Formula	Case	Method	Remark	Result
decomposition of adsorbed MoO₂Br₂ to adsorbed MoOBr₂ and adsorbed O on silicon-terminated Mo₃Si(110) with 8.9 preadsorbed silicon atoms per square nanometer	in-plane cell area 1.35 nm²	optB88-vdW//rev-vdW-DF2	the same calculation in rev-vdW-DF2 missed its lab check on clean surfaces' barriers	activation energy from the adsorbed reactant 0.28 eV; apparent activation energy relative to the gas-phase reactant -2.45 eV; change in transition-state energy from the clean surface, with both energies relative to the gas 0.14 eV
Al(CH₃)ClF(ads) → Al(CH₃)Cl(ads) + F(ads) on Al-terminated D023-ZrAl₃(110)	-	optB88-vdW//rev-vdW-DF2	the same calculation in rev-vdW-DF2 missed its lab check	activation energy from the adsorbed reactant 0.50 eV; apparent activation energy relative to the gas-phase reactant -1.50 eV
reaction Al(Me-amd)(C2H5)2* → Al(Me-amd)(C2H5)* + C2H5* on Al-terminated NiAl(100)	Me-amd: N,N'-dimethylacetamidinate	r2SCAN+rVV10//rev-vdW-DF2	the same calculation in rev-vdW-DF2 missed its lab check; a bond is so stretched that an adsorbate may be little more than its pieces	activation energy from the adsorbed reactant 0.56 eV
reaction Rh(acac)(CO)₂* → Rh(CH₃C(O)CHC(CH₂)O)(CO)₂* + H* on Rh(211) precovered with 4.5 Si per nm²	1.78 nm² cell, acac: acetylacetonate	rev-vdW-DF2	this method missed its lab check on clean surfaces' barriers	activation energy from the adsorbed reactant 0.63 eV; apparent activation energy relative to the gas-phase reactant -2.95 eV; change in transition-state energy from the clean surface, with both energies relative to the gas 0.65 eV
reaction Ir(CH2CHCHCH2)(Cp)* → Ir(cyclo[CCHCHCHCH])(CH2CHCHCH2)* + H* on Ir(211) precovered with 5.5 H per nm²	in-plane cell area 1.82 nm²	rev-vdW-DF2	this method missed its lab check on clean surfaces' barriers	activation energy from the adsorbed reactant 0.64 eV; apparent activation energy relative to the gas-phase reactant -2.68 eV; change in transition-state energy from the clean surface, with both energies relative to the gas 1.48 eV
reaction TiO(CH3CH(CH3)O)* → Ti(CH3CH(CH3)O)* + O* on N/Ti-terminated TiN(100)	-	optB88-vdW//rev-vdW-DF2	the same calculation in rev-vdW-DF2 missed its lab check	activation energy from the adsorbed reactant 2.70 eV
CO* decomposition to C* and O* over iodine-covered Mo(110) (6.2 I adatoms per nm²)	in-plane cell area 1.12 nm²	RPBE//rev-vdW-DF2	the barrier may be too high, as the path starts above the reactants' lowest state	activation energy from the adsorbed reactant 1.56 eV; reverse activation energy relative to the separately adsorbed products 2.50 eV; change in transition-state energy from the clean surface, with both energies relative to the gas 0.87 eV
the reaction Ru(cyclo[CH2CHCHCHCHCH])(PhEt)* → Ru(PhEt)* + cyclo[CH2CHCHCHCHCH]* on Ru(0001)	PhEt: ethylbenzene	RPBE//rev-vdW-DF2	an adsorbate's ring lies on the surface, and has nearly left its metal; only an estimate, as no saddle converged	activation energy from the adsorbed reactant 0.18 eV
reaction SiH₂Cl₂* → SiHCl₂* + H* on Co/Si-terminated CoSi(100) precovered with 1.9 (EtCp) per nm²	in-plane cell area 1.56 nm²	rev-vdW-DF2	this method missed its lab check on clean surfaces' barriers; it may split as it lands	activation energy from the adsorbed reactant 0.24 eV
Al(N(CH₃)₂)(acac)* decomposition to Al(N(CH₃)₂)* + acac* over RuAl(110) (Al/Ru-terminated)	acac: acetylacetonate	RPBE//rev-vdW-DF2	DFT didn't follow the whole path	activation energy from the adsorbed reactant 1.48 eV
reaction Si2Cl6* → 2 SiCl3* on Ni/Si-terminated NiSi(111) precovered with 7.8 Ni per nm²	in-plane cell area 1.16 nm²	RPBE//rev-vdW-DF2	an adsorbed state may be short-lived; the path may rise further; only an estimate, as no saddle converged; the reactant is unbound in this method, so this means little	activation energy from the adsorbed reactant 0.02 eV
adsorbed-state conversion of Hf(NH₂)Cl₂ into Hf(HCl)(NH)Cl on (100)-oriented HfN with hafnium/nitrogen surface termination	-	rev-vdW-DF2	this method missed its lab check; the path's real top is probably higher; only an estimate, as no saddle converged	activation energy from the adsorbed reactant 2.22 eV